Pd5PbAs in P4/mmm by r2SCAN+rVV10 -> V/N 16.6 Å³/atom
ZrHf₂PtS₈ in P3m1 by r2SCAN+rVV10 -> V/N 21.5 Å³/atom
TaSn₂SSe₅ in P3m1, -0.75% (0001) biaxial strain by rev-vdW-DF2 -> V/N 24.0 Å³/atom
InCr₄NiSe₈ in F4̄3m, uniaxial strain ∥ [001]: +0.75% by r²SCAN -> V/N 21.3 Å³/atom